Simulation summary

According to CCSD(T)//ωB97X-D3(BJ), the gas-phase dissociative ionization e⁻ + InMe(tBu) → InMe + tBu⁺ + 2 e⁻ (remark: not checked against measurements) has a reaction threshold energy from thermochemistry at 0 K of 7.49 eV.
According to PBEsol on r2SCAN geometries, copper diffusing by the vacancy mechanism in cubic Ir (iridium) (Fm-3m) (substitutional on the Ir site, paired with V_Ir) (remark: the same calculation in r2SCAN missed its lab check on differences between solutes) has a diffusion activation energy at the equilibrium vacancy concentration of 4.31 eV and a diffusion activation energy at constant vacancy concentration of 2.47 eV.
At the r2SCAN level, an O atom (bonded to 1 In, 1 Ga and 2 Zn at 1.84 to 2.33 Å) in amorphous In-Ga-Zn-O (In:Ga:Zn = 2:1:1) (defect-free, melt-quenched sample 2) (remark: such values missed their lab check; a learned potential made the glass; the sign means little, as η is near 1) shows a ¹⁷O quadrupolar coupling constant C_Q of 2.57 MHz and an electric-field-gradient (EFG) asymmetry η of 0.94.
According to LDA, P21/c HfO2 with 6.25% of the cations replaced by Sr, charge-balanced by O vacancies at 3.12% site concentration (σ = 0, single SQS configuration, Hf30Sr2O62) (remark: not checked against measurements) has a calculated band-gap energy (counting any defect levels) of 3.4 eV.
According to RPBE ΔSCF on r2SCAN+rVV10 geometries, a surface Ru atom (bonded to 9 Ru, and to C of the adsorbate; 0.1 Å above the adsorbate-free surface's top heavy atom; one of 2 alike) beside the adsorbed product of the step W(CO)5* → W(CO)4* + CO* (earlier: W(CO)6 dissociates at its bond to CO) on bare Ru(0001) (coverage 0.99 per nm²) (remark: its lab check passed, but had no case like this; the product may have lower forms) has a Ru 3d5/2 binding energy (referenced to the Fermi level, calibrated to one measured line) of 279.87 eV and a Ru 3d5/2 binding energy shift relative to the substrate peak of -0.13 eV.
At the r2SCAN level, an O atom (bonded to 3 In; 3.89 Å from the defect) at interstitial H (charge -1; as a hydroxyl; nearest metals In at 2.6 Å, In at 2.6 Å, Ga at 2.7 Å, Ga at 2.8 Å and In at 2.8 Å) in amorphous InGaZnO4 of low density (5.24 g/cm³) (remark: such values missed their lab check; a learned potential made the glass; metals trap two of the electrons, and in HSE06 such forms are almost never as stable as charge +1) shows a ¹⁷O quadrupolar coupling constant C_Q of 4.97 MHz and an electric-field-gradient (EFG) asymmetry η of 0.21.
According to HSE06 (partly with r2SCAN force constants) + T-matrix and Boltzmann transport, Ni_i in monoclinic hafnia (P2_1/c) (direction-averaged, q = +2, n_def = 1e20 cm⁻³, carrier-phonon scattering not included) (remark: the same calculation in r2SCAN missed its lab check on dopants that give free carriers; the defect's scattering is probably a little low; the host's anharmonic force constants fit less well than usual) has a reduction in lattice thermal conductivity at 300 K of 13 % and a defect contribution to the thermal resistivity at 300 K of 12 m K/kW.
At the HSE06 level, V_O in alpha-aluminum oxide (lowest-energy configuration for each charge state) (remark: not checked against measurements) shows a lowest principal value of the elastic dipole tensor for q = +2, E_F = E_VBM (positive = expansive) of -0.3 eV, a middle eigenvalue of the elastic dipole tensor, charge state +2, E_F at the valence band maximum (positive for lattice expansion) of 1.2 eV and a highest elastic dipole principal value for the defect with charge +2, Fermi level at the top of the valence band (expansion positive) of 16.9 eV.
At the rev-vdW-DF2 level, the reaction AlF* + H* → Al* + HF* on Mo(110) shows a transition-state Al–F bond length for the bond being broken of 3.41 Å, a F-H bond length in the transition state (forming bond) of 0.96 Å, a ν_imag of the transition state (magnitude, slab frozen) of 80 1/cm, a net charge on the adsorbate at the saddle point (Bader partitioning) of 0.38 e and a zero-point energy correction to the forward activation energy of 0.03 eV.
According to RPBE//r2SCAN+rVV10, the removal of one surface atom as Al(g) on Al(100) surface carrying 12.6 adsorbed fluorine atoms per nm², with no termination before adsorption (surface unit cell of 1.27 nm²) (remark: not checked against measurements; a rebuilt layer, which a real surface needn't reach; an upper bound) has a minimum removal energy over the sites sampled, any ligands coming from the surface of 3.53 eV.
At the ωB97M-V//r2SCAN+rVV10 level, Al(NEt2)3 adsorbed on α-cristobalite SiO2(101) with 4.9 single silanols per nm² (coverage 0.61 per nm², reacted: AlC12H31N3 (with H from the surface, on O)) (remark: the same calculation in r2SCAN+rVV10 missed its lab check; counts from the monomer, though the vapour can be largely dimers; other products may be lower) shows an energy of reactive adsorption from the gas phase, negative for exothermic adsorption of -3.30 eV.
According to CCSD(T)//PBE0-D3(BJ), the gas-phase reaction Sn(tBu)(NMe2)3 + HF → SnF(NMe2)3 + isobutane (remark: not checked against measurements) has a reaction enthalpy at 298 K of -82.6 kJ mol⁻¹.
According to rev-vdW-DF2//r2SCAN+rVV10, the reaction Rh(hfac)2* + Hhfac(g) → Rh(hfac)3* + 0.5 H2(g) at the added Rh atom (originally bonded to 3 Rh) on Rh(111) (one adatom) (surface unit cell of 1.55 nm²) (remark: not checked against measurements; a state may be metastable; crowded by its periodic images; its electronic state is in doubt; r2SCAN+rVV10's magnetism here may be an artefact) has an energy of reaction for ligand uptake of -0.48 eV.
At the r2SCAN+rVV10 level, SnCl4 adsorption on Si(100)-2×1 with a single Cl on each atom of every dimer (non-dissociative adsorption, θ = 0.85 nm⁻²) (remark: not checked against measurements) shows an adsorption energy E_ads (negative = exothermic) of -0.33 eV.
At the r2SCAN level, an O atom (bonded to 4 Zn; 2.81 Å from the defect) at an O vacancy (charge 0; the missing O was bonded to 2 Ga and 1 Zn; nearest metals Ga at 1.4 Å, Ga at 1.6 Å, Zn at 1.7 Å, Zn at 3.3 Å and Zn at 3.4 Å) in amorphous Ga-Zn oxide (Ga:Zn = 1:5) (remark: not checked against measurements; a learned potential made the glass; with the core hole its sign may differ) shows a ΔE_B(O 1s, initial state) with respect to the pristine-film O average of -0.12 eV and an initial-state chemical shift of the O 1s XPS binding energy from the same atom's defect-free value of 0.12 eV.
According to optB88-vdW//rev-vdW-DF2, CH3C adsorbed on Co/Si-terminated CoSi(100) (1.17 nm² surface supercell) (remark: not checked against measurements) has an integral formation energy per adsorbate at 0.9 nm⁻², CH4(g)/H2(g) references of 1.80 eV, an integral formation energy per adsorbate at 2.6 nm⁻², CH4(g)/H2(g) references of 1.75 eV, an integral formation energy per adsorbate at 4.3 nm⁻², CH4(g)/H2(g) references of 1.87 eV, an integral formation energy per adsorbate at 5.1 nm⁻², CH4(g)/H2(g) references of 1.89 eV, an integral formation energy per adsorbate at 6.0 nm⁻², CH4(g)/H2(g) references of 2.09 eV and an integral formation energy per adsorbate at 6.8 nm⁻², CH4(g)/H2(g) references of 2.21 eV.
According to r2SCAN+rVV10, the reaction Zr-O + H2 → Zr-H + H-O of one molecule with one Zr-O bond in glassy ZrO2 (one bond chosen for a low-lying TS, d(Zr–O) = 2.07 Å, ∠Zr–O–Zr = 126° and 129° from this bond, 6 O on the attacked Zr, 3 Zr on the leaving O) (remark: a learned potential made the glass; the attacked bond doesn't fully break; a higher saddle may lie on the way) has a calculated Γ-point band gap of the cell at the transition state of 3.90 eV.
At the HSE06 on r2SCAN geometries level, an O atom (bonded to 2 Ga and 1 Zn; 3.09 Å from the defect) at an O vacancy (charge 0; the missing O was bonded to 3 Ga; nearest metals Ga at 1.4 Å, Ga at 1.6 Å, Ga at 3.3 Å, Zn at 3.3 Å and Zn at 3.3 Å) in amorphous In-Ga-Zn oxide (In:Ga:Zn = 1:3:2) (remark: such values missed their lab check; a learned potential made the glass) shows a ¹⁷O quadrupolar coupling constant C_Q of 4.67 MHz.
At the rev-vdW-DF2 level, an ordered monolayer of the thiol C12H10S (R-SH → RS* + H*, R = biphenyl-4-yl, H* on a surface anion) on adsorbate-free anatase TiO2(101) (packing density 2.58 molecules/nm², 1 per supercell) (remark: not checked against measurements) shows a monolayer formation energy per molecule from the uncoated substrate and the vapor (negative values favorable) of -1.33 eV and a monolayer formation energy per unit area from the uncoated surface and the gas (negative if favourable) of -3.4 eV/nm².
According to CCSD(T)//ωB97X-D3(BJ), dissociative ionization of gaseous SeO2F2 into SeO2F + F⁺ + 2 e⁻ by electron impact (remark: not checked against measurements) has a reaction threshold energy from thermochemistry at 0 K of 20.83 eV.
At the r2SCAN-D4/SMD//B3LYP-D4 with 12 explicit outer waters level, the ionization of [Co(OH)3(H2O)3] in water to its conjugate base [Co(OH)4(H2O)2]⁻ and H⁺ (remark: the same calculation in ωB97M-V/SMD missed its lab check; the method's mean absolute error on like measurements is 2.6 log units) shows an acid ionization constant (pK_a) at 25 °C of 6.2.
According to rev-vdW-DF2, the dissociation of adsorbed SiI3CH3 into adsorbed SiI2CH3 and I on Cu(111) (remark: not checked against measurements) has a reaction energy E_rxn, non-interacting separate adsorbates of -0.55 eV.
According to r2SCAN-D4//ωB97X-D3(BJ), an intermediate of the gas-phase ligand exchange ZrF4 + AlCl3 → ZrClF3 + AlCl2F (singlet, with both the old and the new bonds) (remark: not checked against measurements) has an enthalpy relative to the separated reactants at 298 K of -130.3 kJ mol⁻¹.
According to B2GP-PLYP-D3(BJ)//ωB97X-D3(BJ), the gas-phase ion-pair formation e⁻ + Me2NNH2 → CH3N(CH2)NH2⁺ + H⁻ + e⁻ (parent molecule: 1,1-dimethylhydrazine) (remark: not checked against measurements) has a reaction threshold energy from thermochemistry at 0 K of 8.89 eV.
According to HSE06, the V_O–H_i center in bixbyite indium(III) oxide (M_tot = 1 μ_B at q = +2, M_tot = 0 μ_B at q = +1, metastable state at q = +1) (remark: one charge is never the lowest (negative U); the pair isn't bound at some charges) has a (+2/+1) double donor level above the valence band of 2.42 eV and a (+2/+1) double donor level below the conduction band of 0.18 eV.
At the BEEF-vdW on rev-vdW-DF2 geometries level, an ordered monolayer of the sulfonic acid C8H18O3S (R-SO3H → RSO3* + ½ H2, R = octyl) on bare W(110) surface (remark: this kind of calculation missed its lab check) shows a grafting density σ with minimum energy per molecule (σ = 3.54, 4.04 or 4.72) of 4.04 molecules/nm².
According to r2SCAN, an additional H atom in a-Ir45Ta55 (one structural model, energetically preferred site, distances to Ta: 1.95, 1.95, 1.98 Å) (remark: a learned potential made the glass) has a net Bader charge of the hydrogen atom of -0.58 e, an approximate partial volume of H of 1.8 Å3 and a maximum host-atom displacement d_max (found for tantalum) of 0.10 Å.
According to harmonic transition-state theory on r2SCAN+rVV10//rev-vdW-DF2, the reaction Ni(CH3CH(CH2)NCHCHNCH(CH3)CH3)(iPr-dad)* → Ni(iPr-dad)* + CH3CH(CH2)NCHCHNCH(CH3)CH3* on Ni-terminated δ-Ni2Si(100) (axes b < a < c) (iPr-dad: 1,4-diisopropyl-1,4-diazabutadiene) (remark: the same calculation in rev-vdW-DF2 missed its lab check on barriers; the barrier may be too low, as DFT didn't follow the whole path) has a log10 of the forward rate coefficient in s⁻¹ at 200 °C of 9.0, a log10 of the forward rate coefficient in s⁻¹ at 300 °C of 9.8, a log10 of the forward rate coefficient in s⁻¹ at 400 °C of 10.4 and a log₁₀(k_−1/s⁻¹), reverse step, per site with θ = 1 for each reacting adsorbate, T = 300 °C of 1.6.
According to r2SCAN-D4/SMD//B3LYP-D4 with no outer waters, the aqueous conversion of [MoO2(C2H3O3)(OH)(H2O)] (distorted octahedral, singlet, ligand bound by 1 alcohol OH and 1 carboxyl O, protonated at coordinated alcohol O) to [MoO2(C2H2O3)(H2O)2] (octahedral, singlet, ligand bound by 1 alcohol O and 1 carboxyl O) (balanced by liquid water; ligand, in any protonation state: glycolate) (remark: not checked against measurements) has a standard Gibbs energy change at 25 °C of 4.9 kJ mol⁻¹.
According to CCSD(T)//ωB97X-D3(BJ), the gas-phase dissociation AlH2(nBu) → AlH(nBu) + H (remark: not checked against measurements) has a BDE at 0 K of 3.62 eV.
At the r2SCAN + SOC + Boltzmann transport with a constant mean free path level, SrPd2P2 (I4/mmm) (r2SCAN structure) (remark: not checked against measurements) shows a relative resistivity change in a transverse magnetic field (orbital effect, averaged over three axes, B times mean free path of 100 T nm) of 0.25 %, a relative resistivity change in a transverse magnetic field (orbital effect, averaged over three axes, B times mean free path of 1000 T nm) of 14 %, a longitudinal Lorentz-force magnetoresistance Δρ/ρ_0 (three-axis mean, B × mean free path = 100 T nm) of 0.18 % and a longitudinal Lorentz-force magnetoresistance Δρ/ρ_0 (three-axis mean, B × mean free path = 1000 T nm) of 11 %.
According to LAK on r2SCAN geometries, a Ga atom (bonded to 4 O; 3.57 Å from the defect) at an O vacancy (charge 0; the missing O was bonded to 1 Ga and 2 Zn; nearest metals Ga at 1.5 Å, Zn at 1.6 Å, Zn at 2.0 Å, Ga at 3.1 Å and Zn at 3.6 Å) in amorphous gallium zinc oxide with an atomic Ga:Zn ratio of 1:2 (remark: such values missed their lab check; a learned potential made the glass) has a ⁷¹Ga C_Q of 12.2 MHz.